First-principles data

## amorphous Si3N4 with 4.3 NH2 and 4.3 NH per nm², reaction [C4H7O2]* + Mo(CO)6 → [C4H7O2]Mo(CO)5* + CO at a full inhibitor layer of butanoic acid (bound by nPrCOOH + NH2* → C4H7O2* + NH3; 4.3 per nm²), 1.16 nm² cell
rev-vdW-DF2//r²SCAN+rVV10 results
remark: not checked against measurements; its edge-sharing tetrahedra may be unusually reactive; one patch of a glass that a learned potential made; the slab has a lower form
saddle-point energy relative to the isolated reactants: 1.04 eV
E_TS − E_IS, with the adsorbed state as initial state (IS): 1.44 eV
ΔE, separated reactants → adsorbed products: 0.55 eV
reaction energy including product desorption, relative to the separated reactants: 0.56 eV

## Al_i in amorphous Al2O3, charge state q = +1, electron chemical potential at midgap, average over the cells' most stable sites
HSE06 on r²SCAN geometries results
remark: not checked against measurements; a learned potential made the glass
E_sol (ref. free Al atom): -3.86 eV

## a-TiO2 with an OH site density of 4.1 sites/nm², MoO2Cl2 adsorbed on a full inhibitor layer of aniline (bound by aniline + OH* → C6H6N* + H2O; 2.7 per nm²), A = 1.46 nm² per cell
HSE06-D3(BJ)//r²SCAN+rVV10 results
remark: not checked against measurements; one patch of a glass that a learned potential made
adsorption energy of the intact molecule, negative when bound: -1.57 eV

## α-In2Se3 bilayer with inward-facing fourfold-coordinated sides along the AcBbA BcCaB → AcBbA CaAbC sliding path, biaxial strain of +1%, stacking sequence read from the bottom up, capital letters denote anions
rev-vdW-DF2 results
remark: not checked against measurements; a layer's own planes slip at some shifts, so it may keep its form only by symmetry; sensitive to the choice of valence shells
line energy of a shear domain wall in the Frenkel-Kontorova model: 0.651 eV/nm
FK-model line energy of a tensile stacking boundary: 1.167 eV/nm
domain wall (DW) width (tensile type, Frenkel-Kontorova estimate): 6.00 nm

## one Si atom on free-standing monovacancy (V_C) graphene
transition-state theory on RPBE-D3(0) on r²SCAN+rVV10 geometries results
remark: not checked against measurements; only between two bound sites, not for getting free; rough, by a factor of ten or more; no tunnelling
decadic logarithm of the rate coefficient in s⁻¹ for surmounting the through-sheet barrier from the landing site at 25 °C: -9.2
decadic logarithm of the rate coefficient in s⁻¹ for surmounting the through-sheet barrier from the landing site at 400 °C: 3.1

## Si-terminated TaSi2(10-12) surface with one Si atom at 1.9 Å depth replaced by Ta
rev-vdW-DF2 results
h_Ta above the clean-surface top atomic plane: -2.00 Å
off-centre displacement of the tantalum atom: 0.20 Å
distance d(Ta–Ta) to the nearest Ta: 2.66 Å
shortest d(Ta–Si): 2.67 Å
Bader net atomic charge Q(Ta): 0.50 e
maximum atomic displacement d_max in the host: 0.20 Å

## Si2ON2 (space group Cmc21), tungsten substituting for silicon
r²SCAN results
remark: the spin is unsure
μ_W in the PAW sphere at defect charge state q = -1: 0.72 μB

## amorphous In-Ga-Zn oxide (In:Ga:Zn = 5:1:6), O atom (bonded to 3 In and 2 Zn; to 3 In and 1 Zn without the defect; 2.42 Å from the defect) at an O vacancy holding one H (charge +1; as H on metal; the missing O was bonded to 2 In and 2 Zn; nearest metals Zn at 2.0 Å, In at 2.3 Å, Zn at 2.4 Å, In at 2.5 Å and Zn at 2.9 Å)
r²SCAN results
remark: such values missed their lab check; a learned potential made the glass
nuclear quadrupole coupling constant C_Q of ¹⁷O: 1.87 MHz
quadrupolar asymmetry parameter η_Q: 0.38

## amorphous sp²-bonded BN, reaction B-N + HF → B-F + H-N of one molecule with one B-N bond, lowest found in a search over such bonds
PBE0-D3(BJ) on r²SCAN+rVV10 geometries results
remark: barely checked against measurements; the glass is a bond-switching model; probably about 0.2 eV too low, to judge by coupled cluster on molecules; the molecule may have easier ways to react
TS energy (relative to the isolated molecule and bare glass): -0.44 eV

## HfN (space group Fm-3m), oxygen in an interstitial position, p(O2) = 1 bar, compound formation neglected
PBEsol on rescaled r²SCAN geometries results
remark: not checked against measurements; beyond the dilute limit, so only a formal value
log₁₀ c_eq (dissolved O atoms per host atom, T = 100 °C): -1.4

## Si(111) with one H on each top Si atom, etch step (*Si)GeBr3 + H(g) → *Si• + GeHBr3(g) (H• breaking the last Ge-Si back bond, from the Ge side), surface area of 1.15 nm² per cell
RPBE//r²SCAN+rVV10 results
remark: not checked against measurements; its electronic state is in doubt
reaction energy before product desorption, relative to the separated reactants: -1.04 eV
product desorption energy: -0.26 eV

## perovskite SrTiO3:Zr (2 Zr_Ti per 8 f.u.), one quasi-random cell, stress-free, space group Cc, pseudocubic axes a ≤ b ≤ c, single domain at 0 K and fixed strain
r²SCAN+rVV10 with PBEsol's Born charges and ε∞ results
remark: this method missed its lab check; a very soft mode makes the permittivity uncertain along one axis; functionals disagree over twofold along one direction; the cell is polar, so this may be a frozen ferroelectric's response; omits the quantum motion that keeps real SrTiO3 non-polar
lowest principal static dielectric constant: 48.2
intermediate principal component of the diagonalized static dielectric tensor: 158
maximum principal static relative permittivity: 244

## B2 AlPd (space group Pm-3m)
PBEsol + Boltzmann transport with electron-phonon scattering results
remark: the same calculation in r2SCAN missed its lab check
phonon-limited electrical resistivity at 295 K: 7.68 μΩ-cm
electron mean free path λ at 295 K, from the ρλ product and the phonon-limited resistivity: 10.4 nm

## dehydrated amorphous SiO2 with strained, exposed Si sites and 1.4 free OH/nm², F atom (bonded to Si of the surface; F-surface Si 1.57 Å) of reacted NF3 (split into FNO (with O from the slab, with no bond to the surface) and 2 × F (on Si)), adsorbed at an areal density of 0.69/nm²
r²SCAN ΔSCF on r²SCAN+rVV10 geometries results
remark: its lab check passed, but had no case like this; one small patch, and a learned potential made the glass; the surface is metastable, as it has a lower form; other products may be lower
BE(F 1s) relative to E_vac of the surface prior to adsorption (single-line experimental calibration): 692.39 eV

## amorphous oxide of In and Zn in the atomic ratio 1:5, Zn atom (bonded to 4 O; 3.99 Å from the defect) at an O vacancy (charge +2; the missing O was bonded to 4 Zn; nearest metals Zn at 2.1 Å, Zn at 2.5 Å, Zn at 2.6 Å, Zn at 2.7 Å and Zn at 3.7 Å)
r²SCAN results
remark: such values missed their lab check; a learned potential made the glass; includes a lasting rearrangement of the glass
C_Q(⁶⁷Zn): -24.8 MHz
quadrupolar asymmetry parameter η_Q: 0.27

## isolated O⁰–Rh⁰ atom pair, lowest state found, referenced to the free atoms
scalar-relativistic PBE0 results
remark: not checked against measurements
E_int at R = 0.45 Å: 977.2 eV
E_int at R = 0.5 Å: 722.3 eV
E_int at R = 0.6 Å: 389.7 eV
E_int at R = 0.7 Å: 210.5 eV
E_int at R = 0.8 Å: 116.4 eV
E_int at R = 0.9 Å: 65.65 eV